DFT results

Calculations on a Mn interstitial defect in Si-I (charge +2, spin 5/2, about Td symmetry, nucleus: Si with 4 Si at 2.35 to 2.36 Å, 4.54 Å from the atom with the most spin, mean of 12 alike) with PBEsol on HSE06 geometries yield a net spin on the atom (in its Voronoi cell) of 0.010 electrons.

Calculations on Co on Si's site in 4H-SiC (P63mc) (4H polytype, charge 0, spin 1/2, on the hexagonal site of Si, about Cs symmetry, nucleus: Co with 4 C at 1.92 to 1.96 Å, part of the defect and with the most spin) with PBEsol on HSE06 geometries (remark: may be spin-contaminated) yield a net spin on the atom (in its Voronoi cell) of 0.649 electrons.

Calculations on a Ta interstitial defect in monoclinic HfO2 (charge +2, spin 1/2, about C1 symmetry, nucleus: Hf with 7 O at 2.11 to 2.24 Å and 1 Ta at 2.76 Å, 2.76 Å from the atom with the most spin) with PBEsol on HSE06 geometries yield a net spin on the atom (in its Voronoi cell) of 0.160 electrons.